According to PBE, CuAl2-type CrSb2 (I4/mcm) has a formation energy per atom of 0.15 eV/atom.
According to r2SCAN, BaCaH₅Ir (C2/m, monoclinic) has a volume per atom of 14.0 Å3/atom.
At the r2SCAN+U level, B₃Fe₂HO₈ (Fmm2, orthorhombic) shows a magnetic moment per atom of 0.00 Bohr magnetons per atom.
At the PBE level, GaHSnSr (P3m1, trigonal) shows a mass density of 5.10 g/cc, an energy relative to the most stable decomposition products of -4 meV atom⁻¹ and an E_coh per atom of 2.87 eV/atom.
At the r2SCAN level, Ir₃Si₄V₉ (I-42m, tetragonal) shows a volume per atom of 12.9 Å3/atom.
According to r2SCAN, N₃Re₂Si (P-3m1, trigonal) has a volume per atom of 10.6 Å3/atom.
According to r2SCAN, BeFe₃Ti₂ (P6₃/mmc, hexagonal) has a formation energy per atom of -0.22 eV/atom.
At the r2SCAN level, PbBi2S4 (R-3m) shows a formation energy per atom of -0.48 eV/atom.
According to r2SCAN, CuMnNaTe₂ (P6₃/mmc, hexagonal) has a volume per atom of 25.6 Å3/atom.
At the r2SCAN+U level, KRuWO6 (Ima2) shows a magnetic moment per atom of 0.00 Bohr magnetons per atom.
According to r2SCAN+rVV10, CsFrI₆Sn₂ (Fm-3m, cubic) has a formation energy per atom of -1.04 eV/atom.
At the r2SCAN level, CrCu₂O₅ (C2/c, monoclinic) shows a largest local moment of 0.60 μB and a magnetic polarization J of 0.00 T.
At the r2SCAN+D3 level, europium telluride (P6₃/mmc, hexagonal) shows a mass density of 6.59 g/cc, an energy relative to the most stable decomposition products of 71 meV atom⁻¹ and a total density of states (TDOS) at EF of 0.12 per eV per atom. In the lab, EuTe (Fm-3m) shows a density of 6.48 g/cm³.
According to r2SCAN+U, AlCoNiO₄ (P4₁22, tetragonal) has a mass density of 5.33 g/cc and an energy relative to the most stable decomposition products of 25 meV atom⁻¹.
At the r2SCAN+U level, AlCr3O6 (P2) shows a maximal altermagnetic spin-splitting energy of 0.14 eV, an average altermagnetic spin splitting of 0.024 eV and a stabilization energy of the best altermagnetic state over the best non-altermagnetic state of 8.0 meV per magnetic atom.
According to r2SCAN0, elpasolite F₆K₂NaSc has a formation energy per atom of -3.66 eV/atom.